Relaxed structures from a DFT study of an ordered monolayer of the carboxylic acid C13H10O2 (R-COOH → RCOO* + H*, R = biphenyl-4-yl, H* on a surface anion) on bare monoclinic HfO2(001)

They can include metastable forms, forms that only their symmetry keeps from distorting, and reference structures, such as a clean host or a free molecule. Many lattices were held, and may come from another functional. Learned potentials proposed many of the starting structures, and made any amorphous part.

A slab (26 C, 20 H, 16 Hf and 36 O atoms), relaxed in rev-vdW-DF2 with the first 12 atoms held:
98
Lattice="-5.0895 5.1842 0 -5.0895 -5.1842 0 0 0 42" pbc="T T F"
O -6.136 -1.498 1
O -6.136 3.686 1
O -8.889 1.035 1.263
O -3.799 1.035 1.263
Hf -7.373 -0.235 1.895
Hf -2.283 -0.235 1.895
Hf -4.983 -2.785 2.099
Hf -4.983 2.399 2.099
O -8.629 -1.515 2.667
O -3.539 -1.515 2.667
O -6.546 1.299 2.998
O -1.456 1.299 2.998
O -6.242 -1.221 3.574
O -6.241 3.964 3.573
O -4.219 -3.581 4
O -4.219 1.603 4
Hf -7.7 -2.376 4.465
Hf -2.611 -2.377 4.464
Hf -5.426 0.219 4.829
Hf -0.337 0.219 4.828
O -8.927 -1.002 5.284
O -3.837 -1.003 5.284
O -6.994 1.304 5.749
O -1.904 1.304 5.749
O -6.569 -1.337 6.16
O -1.479 -1.336 6.158
O -4.65 -4.224 6.68
O -4.65 0.961 6.679
Hf -8.102 -0.231 7.108
Hf -3.012 -0.231 7.107
Hf -5.866 -2.815 7.469
Hf -5.866 2.371 7.468
O -4.225 -1.649 7.916
O -4.221 3.533 7.915
O -7.405 1.301 8.392
O -2.315 1.302 8.391
O -6.986 -1.236 8.798
O -1.898 -1.237 8.79
O -5.068 -3.618 9.301
O -5.067 1.566 9.297
Hf -3.448 -2.448 9.748
Hf -3.445 2.736 9.752
Hf -6.213 0.167 10.126
Hf -1.128 0.165 10.127
O -4.606 -0.998 10.571
O -4.603 4.187 10.569
H -8.726 0.214 10.885
H -3.642 0.212 10.879
O -8.023 0.948 10.899
O -2.943 0.95 10.891
O -7.061 -1.829 11.349
O -1.988 -1.812 11.328
O -5.782 -3.64 11.867
O -5.765 1.589 11.859
C -6.265 -2.503 12.142
C -6.262 2.721 12.12
H -7.291 -0.23 13.248
H -2.552 -0.501 13.397
C -5.931 3.361 13.412
C -5.929 -1.899 13.451
H -4.142 2.186 13.675
H -4.495 -3.438 13.927
C -6.555 -0.722 13.889
C -1.676 -0.837 13.959
C -4.789 2.949 14.116
C -4.994 -2.534 14.286
C -6.262 -0.203 15.146
C -1.4 -0.311 15.217
C -4.5 3.504 15.356
C -4.715 -2.017 15.544
H -6.776 0.704 15.476
H -2.064 0.45 15.636
H -3.616 3.163 15.899
C -5.361 4.452 15.947
C -5.355 -0.85 16.009
H -3.976 -2.517 16.177
H -5.471 1.738 16.886
H -8.034 -0.425 17.182
C -5.1 4.949 17.317
C -5.102 -0.34 17.375
C -5.215 1.03 17.677
C -8.878 -0.164 17.824
H -2.104 0.059 17.818
H -4.7 -2.297 18.224
C -1.071 0.128 18.17
C -4.762 -1.223 18.417
C -4.981 1.506 18.967
C -8.632 0.241 19.135
H -5.065 2.577 19.172
H -7.603 0.288 19.499
C -0.826 0.53 19.483
C -4.539 -0.75 19.709
C -4.608 -4.602 19.973
C -4.644 0.616 19.99
H -1.668 0.794 20.126
H -4.287 -1.458 20.503
H -4.419 -4.297 21.005
H -4.472 0.985 21.004

A slab (26 C, 20 H, 16 Hf and 36 O atoms), relaxed in rev-vdW-DF2 with the first 12 atoms held:
98
Lattice="10.179 0 0 0 5.1842 0 0 0 42" pbc="T T F"
O 4.043 3.686 1
O 9.132 3.686 1
O 1.29 1.035 1.263
O 6.38 1.035 1.263
Hf 2.806 4.949 1.895
Hf 7.896 4.949 1.895
Hf 0.106 2.399 2.099
Hf 5.196 2.399 2.099
O 1.55 3.67 2.667
O 6.64 3.67 2.667
O 3.633 1.3 2.998
O 8.723 1.3 2.998
O 3.935 3.964 3.575
O 9.027 3.964 3.573
O 0.87 1.602 4.001
O 5.959 1.604 3.998
Hf 2.476 2.81 4.466
Hf 7.567 2.809 4.464
Hf 4.75 0.222 4.827
Hf 9.84 0.219 4.829
O 1.247 4.179 5.29
O 6.341 4.186 5.28
O 8.273 1.302 5.747
O 3.18 1.307 5.751
O 8.697 3.846 6.156
O 3.605 3.852 6.163
O 0.434 0.959 6.689
O 5.527 0.967 6.672
Hf 2.072 4.951 7.114
Hf 7.167 4.962 7.102
Hf 4.306 2.369 7.466
Hf 9.404 2.377 7.472
O 0.866 3.533 7.928
O 5.95 3.542 7.904
O 2.771 1.293 8.397
O 7.858 1.321 8.385
O 3.185 3.933 8.807
O 8.284 3.975 8.781
O 0.008 1.582 9.325
O 5.113 1.56 9.282
Hf 6.729 2.739 9.728
Hf 1.637 2.742 9.771
Hf 3.963 0.167 10.116
Hf 9.043 0.171 10.141
O 0.483 4.196 10.585
O 5.569 4.189 10.557
H 1.448 0.225 10.901
H 6.539 0.214 10.874
O 2.151 0.958 10.903
O 7.239 0.951 10.89
O 8.168 3.359 11.271
O 3.132 3.369 11.395
O 4.419 1.54 11.823
O 9.486 1.63 11.943
C 3.954 2.675 12.137
C 8.959 2.758 12.133
H 7.289 4.531 13.284
C 9.214 3.549 13.361
H 3.082 4.963 13.363
C 4.346 3.212 13.462
H 1.02 2.763 13.662
H 5.715 1.59 13.832
C 8.242 4.459 13.813
C 0.27 3.476 14.017
C 3.782 4.387 13.974
C 5.261 2.491 14.25
C 8.504 0.094 14.906
C 0.541 4.335 15.076
H 7.747 0.81 15.238
C 4.107 4.805 15.26
C 9.758 0.067 15.538
C 5.553 2.898 15.546
H 3.697 0.56 15.63
H 1.509 4.283 15.575
H 1.887 1.422 15.951
C 4.969 4.06 16.086
H 6.224 2.293 16.161
C 10.076 0.982 16.655
C 1.161 1.587 16.751
C 5.236 4.492 17.475
H 8.144 0.802 17.609
C 9.128 1.274 17.649
H 7.184 3.543 17.623
H 3.351 0.361 17.702
C 1.476 2.444 17.806
H 2.46 2.921 17.846
C 6.423 4.134 18.14
C 4.302 0.1 18.171
C 9.444 2.118 18.714
C 0.528 2.712 18.796
C 6.668 4.567 19.444
C 4.551 0.537 19.469
H 8.697 2.301 19.491
H 0.771 3.386 19.622
H 7.608 4.299 19.932
H 3.809 1.155 19.981
C 5.74 0.184 20.112
H 5.941 0.529 21.129

A slab (26 C, 20 H, 16 Hf and 36 O atoms), relaxed in rev-vdW-DF2 with the first 12 atoms held:
98
Lattice="5.0895 0 0 0 10.3684 0 0 0 42" pbc="T T F"
O 4.043 3.686 1
O 4.043 8.87 1
O 1.29 1.035 1.263
O 1.29 6.219 1.263
Hf 2.806 4.949 1.895
Hf 2.806 10.133 1.895
Hf 0.106 2.399 2.099
Hf 0.106 7.583 2.099
O 1.55 3.67 2.667
O 1.55 8.854 2.667
O 3.633 1.3 2.998
O 3.633 6.484 2.998
O 3.937 3.966 3.572
O 3.937 9.15 3.573
O 0.868 1.603 4.005
O 0.868 6.787 4.004
Hf 2.482 2.803 4.462
Hf 2.482 7.987 4.462
Hf 4.751 0.217 4.833
Hf 4.751 5.401 4.832
O 1.251 4.176 5.285
O 1.251 9.36 5.285
O 3.184 1.301 5.746
O 3.184 6.485 5.747
O 3.612 3.844 6.153
O 3.612 9.028 6.154
O 0.432 0.947 6.699
O 0.432 6.131 6.698
Hf 2.074 4.937 7.103
Hf 2.074 10.121 7.104
Hf 4.324 2.382 7.471
Hf 4.324 7.566 7.471
O 0.874 3.524 7.918
O 0.874 8.708 7.919
O 2.762 1.304 8.378
O 2.763 6.489 8.378
O 3.197 3.949 8.791
O 3.197 9.133 8.793
O 5.054 1.631 9.343
O 5.057 6.813 9.341
Hf 1.68 2.667 9.753
Hf 1.681 7.851 9.755
Hf 3.85 0.226 10.136
Hf 3.85 5.41 10.133
O 0.535 4.253 10.625
O 0.535 9.437 10.624
O 2.159 0.996 10.838
O 2.161 6.18 10.838
H 1.196 5.017 10.863
H 1.196 10.202 10.862
O 3.139 3.431 11.336
O 3.14 8.617 11.342
O 4.4 1.612 11.9
O 4.405 6.798 11.898
C 3.946 2.765 12.138
C 3.953 7.951 12.138
H 2.79 4.939 13.324
H 2.808 10.123 13.338
C 4.342 3.435 13.396
C 4.359 8.618 13.395
H 0.897 2.082 13.734
H 0.914 7.262 13.718
C 3.649 4.553 13.879
C 3.669 9.735 13.887
C 0.353 2.949 14.119
C 0.373 8.128 14.111
C 4.048 5.166 15.063
C 4.076 10.343 15.07
C 0.754 3.576 15.29
C 0.781 8.751 15.282
H 3.507 0.837 15.423
H 3.477 6.03 15.408
H 1.625 3.179 15.812
C 0.07 4.704 15.797
H 1.655 8.35 15.798
C 0.102 9.877 15.797
C 0.545 0.171 17.049
H 4.103 1.716 17.035
C 0.508 5.374 17.047
H 4.063 6.915 17.021
H 2.178 4.036 17.444
H 2.213 9.196 17.434
C 4.964 1.301 17.561
C 4.924 6.506 17.551
C 1.614 4.905 17.786
C 1.652 10.064 17.783
C 0.281 1.917 18.743
C 0.24 7.132 18.728
C 2.057 0.308 18.967
C 2.019 5.528 18.965
H 4.829 2.795 19.105
H 4.786 8.012 19.083
C 1.336 6.647 19.445
C 1.375 1.424 19.456
H 2.886 5.141 19.506
H 2.923 10.283 19.506
H 1.697 1.909 20.381
H 1.658 7.141 20.364

A slab (26 C, 20 H, 16 Hf and 36 O atoms), relaxed in rev-vdW-DF2 with the first 12 atoms held:
98
Lattice="-5.0895 5.1842 0 -5.0895 -5.1842 0 0 0 42" pbc="T T F"
O -6.136 -1.498 1
O -6.136 3.686 1
O -8.889 1.035 1.263
O -3.799 1.035 1.263
Hf -7.373 -0.235 1.895
Hf -2.283 -0.235 1.895
Hf -4.983 -2.785 2.099
Hf -4.983 2.399 2.099
O -8.629 -1.515 2.667
O -3.539 -1.515 2.667
O -6.546 1.299 2.998
O -1.456 1.299 2.998
O -6.236 -1.213 3.564
O -6.236 3.971 3.564
O -4.24 -3.557 4.031
O -4.24 1.627 4.031
Hf -7.689 -2.38 4.457
Hf -2.6 -2.379 4.457
Hf -5.429 0.208 4.837
Hf -0.34 0.209 4.837
O -8.892 -0.964 5.242
O -3.803 -0.963 5.243
O -7.009 1.289 5.751
O -1.92 1.288 5.75
O -6.549 -1.37 6.133
O -1.461 -1.368 6.135
O -4.705 -4.305 6.759
O -4.706 0.879 6.761
Hf -8.085 -0.237 7.078
Hf -2.996 -0.237 7.081
Hf -5.872 -2.815 7.487
Hf -5.873 2.37 7.488
O -4.153 -1.747 7.812
O -4.157 3.442 7.812
O -7.416 1.27 8.391
O -2.325 1.271 8.392
O -6.943 -1.238 8.74
O -1.855 -1.239 8.749
O -5.17 -3.431 9.473
O -5.173 1.757 9.471
Hf -3.442 -2.367 9.725
Hf -3.444 2.819 9.721
Hf -6.246 0.171 10.08
Hf -1.159 0.174 10.09
O -4.524 -0.825 10.359
O -4.526 4.359 10.371
H -8.684 0.401 10.841
H -3.598 0.411 10.846
O -7.993 1.149 10.916
O -2.911 1.159 10.916
O -7.189 -1.496 11.318
O -2.097 -1.499 11.342
O -6.045 0.04 12.391
O -0.986 0.08 12.39
C -6.786 -0.986 12.454
C -1.733 -0.941 12.471
H -3.684 2.388 12.833
H -3.245 -3.158 12.863
C -7.223 -1.577 13.728
C -3.021 -2.625 13.79
C -2.216 -1.476 13.754
C -3.214 2.711 13.762
C -6.591 -1.211 14.926
H -5.747 -0.518 14.893
H -1.285 0.089 14.915
H -4.152 -3.979 15
C -3.507 -3.097 15.003
C -1.905 -0.81 14.951
H -4.51 1.516 14.976
C -3.671 2.216 14.977
C -7.038 -1.728 16.136
C -3.2 -2.447 16.213
C -2.388 -1.293 16.161
C -3.053 2.579 16.188
H -8.916 0.151 16.83
H -5.622 1.912 16.817
H -6.545 -1.419 17.062
H -2.111 -0.779 17.086
C -3.686 -2.976 17.507
C -3.564 2.079 17.483
C -9.051 0.836 17.67
C -4.93 1.779 17.652
H -6.726 -3.072 18.477
H -3.684 -1.056 18.52
C -3.851 -2.131 18.62
C -2.706 1.921 18.587
C -9.445 0.322 18.906
C -5.425 1.363 18.889
H -6.492 1.153 19.001
H -4.545 4.434 19.01
C -3.201 1.502 19.821
C -4.247 -2.645 19.855
C -4.49 -4.013 20.008
C -4.563 1.232 19.981
H -4.369 -1.966 20.703
H -2.514 1.383 20.662
H -4.788 -4.416 20.979
H -4.953 0.914 20.951

A slab (26 C, 20 H, 24 Hf and 52 O atoms), relaxed in rev-vdW-DF2 with the first 18 atoms held:
122
Lattice="-10.179 5.1842 0 -5.0895 -5.1842 0 0 0 42" pbc="T T F"
O -11.226 -1.498 1
O -6.136 -1.498 1
O -11.226 3.686 1
O -13.978 1.035 1.263
O -8.889 1.035 1.263
O -3.799 1.035 1.263
Hf -12.462 -0.235 1.895
Hf -7.373 -0.235 1.895
Hf -2.283 -0.235 1.895
Hf -4.983 -2.785 2.099
Hf -10.072 2.399 2.099
Hf -4.983 2.399 2.099
O -8.629 -1.515 2.667
O -3.539 -1.515 2.667
O -8.629 3.67 2.667
O -6.546 -3.885 2.998
O -11.635 1.299 2.998
O -6.546 1.299 2.998
O -11.337 -1.216 3.558
O -6.24 -1.234 3.584
O -11.344 3.97 3.59
O -4.21 -3.613 3.99
O -9.3 1.598 3.962
O -4.196 1.569 3.988
Hf -7.707 2.811 4.448
Hf -7.7 -2.385 4.478
Hf -2.61 -2.403 4.472
Hf -10.525 0.243 4.811
Hf -5.407 0.202 4.82
Hf -5.439 -4.961 4.85
O -8.942 -1 5.266
O -8.975 4.139 5.343
O -3.888 -1.111 5.369
O -6.956 1.296 5.679
O -7.007 -3.908 5.761
O -12.097 1.29 5.752
O -11.671 -1.328 6.102
O -6.595 -1.366 6.195
O -1.482 -1.345 6.177
O -9.695 1.072 6.591
O -4.625 -4.149 6.704
O -4.616 0.968 6.656
Hf -3.044 -0.302 7.127
Hf -13.198 -0.241 7.11
Hf -8.097 -0.16 7.051
Hf -5.806 2.43 7.402
Hf -5.907 -2.84 7.549
Hf -10.924 2.41 7.545
O -9.34 -1.486 7.903
O -9.345 3.664 8.12
O -4.494 -1.403 8.186
O -7.364 1.365 8.239
O -7.476 -3.935 8.356
O -12.509 1.26 8.405
O -11.96 -1.304 8.678
O -1.921 -1.361 8.778
O -6.982 -1.246 8.882
O -9.991 1.482 9.204
O -4.982 1.69 9.289
O -5.136 -3.694 9.419
Hf -8.327 2.58 9.677
Hf -8.656 -2.137 9.81
Hf -3.421 -2.607 9.903
Hf -5.564 -0.107 9.874
Hf -11.309 0.162 10.037
Hf -1.682 0.338 10.125
O -3.659 -0.605 10.484
O -9.751 -0.857 10.797
O -7.154 1.129 10.758
O -7.634 -3.341 11.008
O -12.784 -1.051 10.985
O -12.295 1.616 10.987
O -9.557 2.537 11.521
O -10.903 4.334 11.551
O -6.047 -0.991 11.713
H -7.433 0.868 11.655
O -4.609 -2.732 11.85
H -13.268 -0.744 11.769
C -10.489 3.209 12.054
C -5.585 -2.06 12.292
H -8.023 -1.241 13.111
H -9.841 0.931 13.288
C -11.094 2.691 13.3
C -6.315 -2.511 13.502
H -2.327 -0.877 13.54
C -7.608 -2.022 13.751
C -10.671 1.441 13.782
C -1.984 -1.839 13.925
H -4.805 -3.926 14.092
C -5.801 -3.533 14.308
C -8.396 -2.603 14.735
C -11.353 0.825 14.821
H -9.422 -2.257 14.884
C -2.647 -2.447 14.99
H -5.309 0.631 15.033
H -11.034 -0.159 15.176
C -6.572 -4.076 15.332
H -8.135 4.039 15.325
H -3.508 -1.949 15.442
C -12.464 1.449 15.421
C -7.9 -3.657 15.524
H -1.082 0.29 15.935
C -4.982 0.414 16.054
C -13.587 -0.634 16.222
C -13.277 0.724 16.42
C -3.699 0.814 16.468
H -6.797 -0.636 16.56
C -5.818 -0.302 16.912
H -9.555 2.814 16.943
C -9.303 3.861 17.129
C -13.796 1.374 17.552
H -3.391 -2.754 17.716
C -3.275 0.481 17.765
H -2.278 0.785 18.095
C -5.393 -0.608 18.207
C -9.796 4.514 18.262
C -14.584 0.679 18.468
C -4.122 -0.212 18.631
H -6.051 -1.16 18.882
H -10.421 3.973 18.976
H -4.787 -3.988 19.353
H -3.786 -0.445 19.645

A slab (26 C, 20 H, 24 Hf and 52 O atoms), relaxed in rev-vdW-DF2 with the first 18 atoms held:
122
Lattice="-10.179 5.1842 0 -5.0895 -5.1842 0 0 0 42" pbc="T T F"
O -11.226 -1.498 1
O -6.136 -1.498 1
O -11.226 3.686 1
O -13.978 1.035 1.263
O -8.889 1.035 1.263
O -3.799 1.035 1.263
Hf -12.462 -0.235 1.895
Hf -7.373 -0.235 1.895
Hf -2.283 -0.235 1.895
Hf -4.983 -2.785 2.099
Hf -10.072 2.399 2.099
Hf -4.983 2.399 2.099
O -8.629 -1.515 2.667
O -3.539 -1.515 2.667
O -8.629 3.67 2.667
O -6.546 -3.885 2.998
O -11.635 1.299 2.998
O -6.546 1.299 2.998
O -11.325 -1.201 3.545
O -6.235 -1.219 3.574
O -11.335 3.953 3.583
O -4.231 -3.59 4.016
O -9.313 1.618 3.995
O -4.24 1.628 4.042
Hf -7.688 2.811 4.436
Hf -7.695 -2.371 4.468
Hf -2.601 -2.402 4.476
Hf -5.433 -4.991 4.846
Hf -10.527 0.24 4.821
Hf -5.414 0.198 4.834
O -8.895 -0.936 5.239
O -3.812 -0.994 5.266
O -8.936 4.145 5.308
O -12.128 1.255 5.739
O -6.979 1.302 5.719
O -7.016 -3.904 5.755
O -11.632 -1.352 6.065
O -6.571 -1.368 6.161
O -1.471 -1.387 6.204
O -4.687 -4.28 6.7
O -9.745 1.014 6.704
O -4.706 0.853 6.779
Hf -8.073 -0.148 7.048
Hf -3.05 -0.335 7.131
Hf -13.146 -0.194 7.064
Hf -5.829 2.425 7.413
Hf -5.927 -2.892 7.454
Hf -10.875 2.433 7.66
O -4.218 -1.846 7.8
O -9.244 -1.604 7.807
O -9.29 3.682 8.075
O -7.367 1.347 8.342
O -7.529 -3.912 8.369
O -12.485 1.271 8.464
O -11.92 -1.231 8.574
O -1.897 -1.308 8.835
O -6.88 -1.224 8.851
O -5.161 -3.678 9.385
O -5.182 1.901 9.448
O -10.063 1.682 9.458
Hf -3.545 -2.46 9.722
Hf -8.608 -2.204 9.74
Hf -8.316 2.792 9.741
O -4.043 -0.508 10.042
Hf -5.947 0.154 10.014
Hf -11.313 0.069 10.062
Hf -1.604 0.37 10.092
O -9.549 -0.745 10.669
O -7.595 1.15 10.948
O -10.091 4.059 10.939
O -7.606 -3.336 10.989
O -12.515 -1.163 11.041
O -12.395 1.639 11.018
H -8.33 0.479 11.085
O -4.498 -2.55 11.733
O -6.083 -0.927 11.823
H -12.828 1.441 11.871
O -1.803 -0.702 11.976
C -10.854 3.859 11.966
C -5.501 -1.988 12.28
H -8.411 2.779 12.685
C -10.533 2.96 13.087
C -9.25 2.436 13.297
H -7.93 -1.525 13.354
C -6.084 -2.638 13.474
H -4.382 -3.927 13.809
H -2.388 -2.142 13.807
C -7.401 -2.34 13.852
C -11.586 2.578 13.94
C -5.405 -3.689 14.108
C -9.05 1.473 14.285
H -8.057 1.029 14.399
C -8.054 -3.138 14.782
C -11.38 1.619 14.919
H -9.093 -2.923 15.043
H -4.82 0.032 14.995
C -6.049 -4.463 15.065
C -10.114 1.018 15.086
C -2.312 0.95 15.377
H -0.438 -0.127 15.516
H -12.204 1.335 15.578
H -11.865 -0.967 15.665
C -4.361 -0.374 15.902
C -9.933 -0.072 16.067
C -3.051 0.011 16.244
C -10.952 -1.023 16.265
H -6.056 -1.618 16.368
C -5.054 -1.306 16.672
H -7.949 0.533 16.683
C -8.752 -0.196 16.818
C -10.794 -2.057 17.186
H -6.502 2.391 17.316
C -2.459 -0.563 17.382
C -8.6 -1.226 17.746
H -1.445 -0.269 17.666
C -4.457 -1.861 17.807
C -9.619 -2.162 17.933
C -3.159 -1.485 18.161
H -7.678 -1.297 18.327
H -5 -2.595 18.408
H -4.404 2.206 18.649
H -2.687 -1.913 19.048

A slab (26 C, 20 H, 24 Hf and 52 O atoms), relaxed in rev-vdW-DF2 with the first 18 atoms held:
122
Lattice="-10.179 5.1842 0 -5.0895 -5.1842 0 0 0 42" pbc="T T F"
O -11.226 -1.498 1
O -6.136 -1.498 1
O -11.226 3.686 1
O -13.978 1.035 1.263
O -8.889 1.035 1.263
O -3.799 1.035 1.263
Hf -12.462 -0.235 1.895
Hf -7.373 -0.235 1.895
Hf -2.283 -0.235 1.895
Hf -4.983 -2.785 2.099
Hf -10.072 2.399 2.099
Hf -4.983 2.399 2.099
O -8.629 -1.515 2.667
O -3.539 -1.515 2.667
O -8.629 3.67 2.667
O -6.546 -3.885 2.998
O -11.635 1.299 2.998
O -6.546 1.299 2.998
O -11.337 -1.213 3.574
O -6.238 -1.22 3.565
O -11.33 3.975 3.574
O -4.231 -3.572 4.018
O -9.328 1.625 4.013
O -4.224 1.609 4.008
Hf -7.691 -2.38 4.458
Hf -2.603 -2.379 4.466
Hf -7.709 2.818 4.463
Hf -5.429 -4.966 4.847
Hf -10.533 0.229 4.829
Hf -5.427 0.215 4.823
O -8.909 -0.966 5.225
O -3.83 -0.993 5.264
O -8.922 4.202 5.278
O -7.013 1.293 5.744
O -7.014 -3.892 5.767
O -12.1 1.298 5.754
O -6.561 -1.369 6.145
O -11.666 -1.355 6.157
O -1.474 -1.357 6.151
O -4.673 -4.23 6.739
O -9.759 0.936 6.706
O -4.681 0.938 6.69
Hf -8.105 -0.238 7.046
Hf -13.19 -0.235 7.124
Hf -3.003 -0.214 7.07
Hf -5.876 -2.813 7.531
Hf -5.915 2.35 7.463
Hf -10.942 2.372 7.515
O -9.306 -1.715 7.768
O -4.255 -1.585 7.91
O -9.316 3.56 7.917
O -7.404 -3.953 8.444
O -12.459 1.231 8.423
O -7.437 1.248 8.377
O -1.866 -1.286 8.74
O -12.057 -1.293 8.822
O -7.02 -1.272 8.752
O -5.087 1.611 9.361
O -10.138 1.687 9.406
O -5.077 -3.479 9.45
Hf -8.642 -2.315 9.63
Hf -3.55 -2.153 9.804
Hf -8.492 2.791 9.857
Hf -1.041 0.056 10.038
Hf -6.387 0.23 10.048
Hf -11.35 0.247 10.074
O -9.7 -0.899 10.326
O -4.765 -0.835 10.616
O -9.686 4.22 10.603
O -7.601 1.416 11.012
O -12.799 1.564 10.975
O -7.355 -3.521 11.151
O -2.324 -0.972 11.329
O -7.236 -1.366 11.556
O -12.241 -1.166 11.582
H -3.079 -0.466 11.695
C -6.838 -2.534 11.848
H -12.541 1.806 11.885
O -10.869 0.402 12.308
C -11.386 -0.754 12.465
H -0.999 0.196 12.821
C -5.815 -2.826 12.858
C -5.484 -4.154 13.191
H -5.318 -0.746 13.157
H -7.394 2.075 13.312
C -5.049 -1.775 13.395
C -10.909 -1.646 13.537
H -9.184 -0.409 13.875
C -6.481 2.342 13.852
C -4.371 -4.426 13.978
C -3.934 -2.053 14.172
C -9.687 -1.337 14.153
H -14.272 -0.281 14.172
H -11.337 3.021 14.157
C -3.555 -3.382 14.453
H -3.335 -1.233 14.575
C -5.92 1.473 14.783
H -6.425 0.527 14.999
C -11.332 2.271 14.954
C -9.124 -2.222 15.062
C -12.497 1.528 15.212
C -4.677 1.752 15.39
H -9.253 2.588 15.438
H -8.17 -1.972 15.535
H -7.099 -3.856 15.738
C -10.162 2.024 15.669
C -12.456 0.525 16.195
C -4.033 0.774 16.294
H -13.357 -0.056 16.411
C -2.63 0.672 16.355
C -10.14 1.042 16.662
C -11.289 0.291 16.922
C -2.015 -0.297 17.147
C -4.794 -0.121 17.068
H -5.885 -0.048 17.061
H -0.925 -0.372 17.159
H -9.222 0.85 17.224
H -11.274 -0.485 17.69
C -2.785 -1.189 17.895
C -4.178 -1.093 17.855
H -4.791 -1.78 18.443
H -2.302 -1.962 18.497

A slab (26 C, 20 H, 24 Hf and 52 O atoms), relaxed in rev-vdW-DF2 with the first 18 atoms held:
122
Lattice="-10.179 5.1842 0 -5.0895 -5.1842 0 0 0 42" pbc="T T F"
O -11.226 -1.498 1
O -6.136 -1.498 1
O -11.226 3.686 1
O -13.978 1.035 1.263
O -8.889 1.035 1.263
O -3.799 1.035 1.263
Hf -12.462 -0.235 1.895
Hf -7.373 -0.235 1.895
Hf -2.283 -0.235 1.895
Hf -4.983 -2.785 2.099
Hf -10.072 2.399 2.099
Hf -4.983 2.399 2.099
O -8.629 -1.515 2.667
O -3.539 -1.515 2.667
O -8.629 3.67 2.667
O -6.546 -3.885 2.998
O -11.635 1.299 2.998
O -6.546 1.299 2.998
O -11.325 -1.224 3.571
O -6.246 -1.216 3.587
O -11.334 3.975 3.569
O -4.235 -3.562 4.011
O -9.311 1.604 4.012
O -4.224 1.6 4.003
Hf -7.695 -2.393 4.469
Hf -2.616 -2.37 4.455
Hf -7.69 2.802 4.464
Hf -5.445 -4.95 4.829
Hf -10.511 0.207 4.832
Hf -5.423 0.216 4.839
O -8.909 4.224 5.234
O -8.927 -1.027 5.3
O -3.839 -1.003 5.291
O -7.015 -3.894 5.738
O -12.086 1.301 5.731
O -6.993 1.285 5.748
O -1.482 -1.34 6.135
O -11.656 -1.36 6.158
O -6.557 -1.364 6.197
O -4.684 -4.231 6.728
O -9.761 0.933 6.699
O -4.638 0.958 6.709
Hf -8.103 -0.256 7.108
Hf -13.211 -0.237 7.06
Hf -2.997 -0.237 7.119
Hf -10.978 2.381 7.425
Hf -5.84 2.363 7.501
Hf -5.834 -2.778 7.554
O -9.324 3.51 7.791
O -4.153 -1.693 7.939
O -9.37 -1.568 7.99
O -7.335 -3.937 8.385
O -12.514 1.287 8.353
O -7.422 1.273 8.368
O -12.103 -1.28 8.776
O -1.824 -1.276 8.805
O -7.005 -1.228 8.847
O -10.179 1.631 9.337
O -5.073 1.622 9.364
O -5.069 -3.483 9.543
Hf -8.537 2.708 9.641
Hf -3.307 -2.517 9.805
Hf -8.609 -2.325 9.894
Hf -11.289 0.139 9.986
Hf -1.273 0.263 10.126
Hf -6.33 0.279 10.162
O -4.501 -0.885 10.51
O -9.505 4.315 10.528
O -9.946 -1.078 10.741
H -13.996 -0.172 10.931
H -3.919 -0.18 10.918
O -12.738 1.062 10.945
O -2.807 1.253 10.891
O -7.563 1.644 10.942
O -2.075 -1.46 11.366
O -7.328 -1.291 11.408
O -0.968 0.096 12.449
C -6.819 -0.889 12.549
C -1.718 -0.919 12.516
O -5.994 0.066 12.489
H -3.296 -3.109 12.838
H -8.758 -2.769 12.884
C -3.057 -2.606 13.775
C -8.283 -2.466 13.815
C -7.234 -1.533 13.804
C -2.224 -1.476 13.775
H -4.215 -3.975 14.939
C -3.546 -3.112 14.971
C -8.711 -3.018 15.015
C -6.603 -1.192 15.011
C -1.901 -0.858 14.995
H -5.777 -0.477 14.994
H -1.271 0.034 14.989
H -4.429 1.433 14.994
C -8.108 -2.662 16.235
C -3.206 -2.524 16.203
C -7.032 -1.751 16.208
C -2.38 -1.38 16.189
H -13.949 0.048 16.723
H -5.577 1.835 16.854
H -6.547 -1.456 17.142
H -2.093 -0.904 17.13
C -8.608 -3.212 17.513
C -3.677 -3.107 17.477
C -14.101 0.695 17.589
C -4.882 1.665 17.679
H -6.675 -3.223 18.492
C -7.744 -3.421 18.602
C -3.863 -2.306 18.617
H -3.713 -1.226 18.553
C -14.494 0.133 18.802
C -5.368 1.188 18.896
H -9.57 4.239 18.868
H -6.434 0.973 19.006
C -4.256 -2.87 19.831
C -3.14 1.283 19.818
C -4.476 -4.246 19.932
C -4.499 1.002 19.975
H -2.447 1.125 20.648
H -4.394 -2.225 20.703
H -4.774 -4.688 20.885
H -4.881 0.636 20.93
